Calculated properties

* Au4ScYZn2 in R-3m, rhombohedral: r²SCAN imaginary part of the dielectric constant due to interband transitions at 3 eV 8.0, imaginary part of the dielectric constant due to interband transitions at 5 eV 7.5
* ordered Hf1.5Zr0.5Ni in Fmm2, orthorhombic: r²SCAN Vzz at the Zr nucleus -9.32 ×10²¹ V/m², (Vxx − Vyy)/Vzz at the Zr site 0.85, abs(CQ) for Zr 39.6 MHz, highest NQR transition frequency for Zr 10.7 MHz, Vzz at the Ni nucleus -1.30 ×10²¹ V/m², (Vxx − Vyy)/Vzz at the Ni site 0.12
* O6ScSnTa in P42nm, tetragonal: r²SCAN dNN(Ta–O) 1.97 Å, dNN(Sn–O) 2.06 Å, dNN(Sc–O) 2.09 Å
* CsCl-type BiTh: r2SCAN+rVV10 (remark: metallic, and in good metals electrons carry most of the heat) ratio of bulk to shear moduli (K/G) 2.02, longitudinal acoustic velocity 3.25 km s⁻¹, speed of sound (transverse waves) 1.77 km s⁻¹, mean acoustic wave velocity 1.98 km s⁻¹, θD 189 K, minimum lattice contribution to the thermal conductivity 0.39 W m-1 K-1
* La2Rh4AgSn3 in P-4m2: r²SCAN DOS at the Fermi level (SOC included) 0.51 per eV per atom
* Rh8Sc in I4/mmm, tetragonal: r²SCAN imaginary part of the dielectric constant due to interband transitions at 3 eV 17, imaginary part of the dielectric constant due to interband transitions at 5 eV 6.3
* La4P3O4 in Amm2: r²SCAN reflectivity at 450 nm 26 %, reflectivity at 550 nm 22 %, reflectivity at 633 nm 18 %, reflectivity at 650 nm 21 %
* AuSi2Y in Cmcm, orthorhombic: r²SCAN unscreened plasma frequency 4.33 eV, root-mean-square Fermi velocity 7.12 ×10⁵ m/s, ρλ 19.6 ×10⁻¹⁶ Ω m², lowest plasma frequency ωp 4.02 eV, maximum plasma frequency 4.77 eV, resistivity scaling figure of merit ρλ for the best axis 17.6 ×10⁻¹⁶ Ω m²